r2SCAN gives TaNbMn2 (space group P4/mmm) a Re ε_r at 633 nm wavelength of 20 and an imaginary part of the dielectric constant at a wavelength of 633 nm of 40. r2SCAN predicts that the Y-In compound Y3In5 (space group Cmmm, No. 65) has a Re ε_r at 633 nm wavelength of -3.0 and an imaginary part of the dielectric constant at a wavelength of 633 nm of 22. r2SCAN gives the La-Pd-Au compound La2PdAu (space group P2_1/m, No. 11) a Re ε_r at 633 nm wavelength of -3.9 and an imaginary part of the dielectric constant at a wavelength of 633 nm of 12. r2SCAN predicts that CaMg3Ga2 (space group C2/m) has a Re ε_r at 633 nm wavelength of -6.4 and an imaginary part of the dielectric constant at a wavelength of 633 nm of 24. r2SCAN predicts that PtCuAsSe2 (space group Cmc2_1, No. 36) has a Re ε_r at 633 nm wavelength of 8.7 and an imaginary part of the dielectric constant at a wavelength of 633 nm of 18. r2SCAN predicts that the Ba-La-Zn compound BaLa2Zn6 (space group P6/mmm, No. 191) has a Re ε_r at 633 nm wavelength of -7.7 and an imaginary part of the dielectric constant at a wavelength of 633 nm of 15. r2SCAN predicts that the Ca-Pd-Ga compound Ca3Pd3Ga2 (space group Cmcm, No. 63) has a Re ε_r at 633 nm wavelength of -9.9 and an imaginary part of the dielectric constant at a wavelength of 633 nm of 12. r2SCAN gives the zirconium iron cobalt phosphide ZrFeCoP2 (space group I-4m2, No. 119) a Re ε_r at 633 nm wavelength of 1.1 and an imaginary part of the dielectric constant at a wavelength of 633 nm of 15. r2SCAN gives the La-Rh-Pd-Al compound LaRhPdAl2 (space group P4/nmm, No. 129) a Re ε_r at 633 nm wavelength of -4.1 and an imaginary part of the dielectric constant at a wavelength of 633 nm of 18. r2SCAN gives Ni2AsP (space group P21/c) a Re ε_r at 633 nm wavelength of -0.19 and an imaginary part of the dielectric constant at a wavelength of 633 nm of 22. r2SCAN predicts that the vanadium rhodium germanide VRh6Ge (space group P4/mmm, No. 123) has a Re ε_r at 633 nm wavelength of -15 and an imaginary part of the dielectric constant at a wavelength of 633 nm of 53. r2SCAN gives the Y-Mg-Ag compound YMg4Ag (space group Pmma, No. 51) a Re ε_r at 633 nm wavelength of -16 and an imaginary part of the dielectric constant at a wavelength of 633 nm of 19.